Calculated properties

Q: What does HSE06 on r²SCAN geometries give for an O atom (bonded to 1 In, 1 Ga and 1 Zn; 2.95 Å from the defect) at an O vacancy holding two H (charge 0; as two H on metals; the missing O was bonded to 2 In, 1 Ga and 1 Zn; nearest metals In at 2.0 Å, Ga at 2.3 Å, In at 2.5 Å, Zn at 2.5 Å and Zn at 3.4 Å) in a-InGaZnO$_4$ (low density, 4.75 g/cc) (remark: such values missed their lab check; a learned potential made the glass)?
A: The ¹⁷O quadrupole coupling C_Q (eQV_zz/h) is 5.17 MHz.